compound, space group, system, theory, remark, result
amorphous Ga-Zn-O with Ga:Zn = 1:5, -, O atom (of those within 4 Å) whose 1s level changes most at an O vacancy (charge 0), HSE06 ΔSCF on r²SCAN geometries, not checked against measurements; a learned potential made the glass; some sites include a lasting rearrangement of the glass, "average O 1s binding energy shift of the 3 O atoms coordinated by 3 Zn, with respect to the O average in the defect-free film -0.71 eV; average O 1s binding energy shift of the 9 O atoms coordinated by 4 Zn, with respect to the O average in the defect-free film -0.21 eV"
unmodified platinum (111), -, "ordered monolayer of the carboxylic acid C7H5F9O2 (R-COOH → RCOO* + ½ H2, R = 1H,1H,2H,2H-perfluorohexyl)", r²SCAN+rVV10 on rev-vdW-DF2 geometries, "not checked against measurements; a small difference, which magnifies errors", grafting energy per additional molecule between grafting densities of 2.50 and 3.00 nm⁻² (negative = favourable) -0.9 eV; grafting energy per additional molecule between grafting densities of 3.00 and 3.75 nm⁻² (negative = favourable) -0.8 eV
ScAl7N8, Cm, "Ce on Al's site, an ordered alloy, on the 2a site with 4 N neighbours at a mean 1.91 Å", HSE06, a further charge may be stable; not checked against measurements, highest stable charge q 1 e; lowest stable defect charge state -1 e
a shorted capacitor of polar (Pca21) Hf0.5Zr0.5O2 (111) between Pt(111) electrodes, -, "6 cation planes thick, ordered alloy, fcc Pt strained to fit the film, abrupt single-domain model, polarization counted from cubic fluorite, with 1/2 O added for each outermost cation at its top interface", r²SCAN+rVV10, not checked against measurements; an electrode reconstructed, difference in average electron barrier height of the two interfaces (polarization up minus down) 0.31 eV; Eup − E_down per unit area -0.67 J/m^2; top electrode (TE) bias at which neither polarisation direction is energetically favoured (first-order approximation) 0.97 V